Simulation summary

According to PBEsol on HSE06 geometries, the model's 40 As atoms bonded to four Ga in the GaAs in a stack of Al2O3 on As-terminated GaAs(001) (remark: atoms' shifts narrowly missed their lab check; one small model of the interface) has an avg. initial-state As 3d CLS vs. mean BE in the GaAs interior of 0.00 eV, a minimum initial-state As 3d core-level shift relative to the mean line inside the GaAs of -0.15 eV and a maximum arsenic 3d binding-energy shift neglecting final-state relaxation, relative to the GaAs-interior mean of 0.10 eV.